Simulation summary

rev-vdW-DF2 gives the reaction Ru(EtCp)2* → Ru(cyclo[C(CH2CH3)CCHCHCH])(EtCp)* + H* on Ru(10-15) precovered with 1.2 (EtCp) per nm² (slab area 1.69 × 10⁻¹⁴ cm² per cell) a length of the breaking C-H bond in the transition state of 1.49 Å, a TS imaginary mode frequency with a frozen slab (absolute value) of 788 cm⁻¹ and a net Bader charge on the adsorbate in the activated complex of -0.59 e.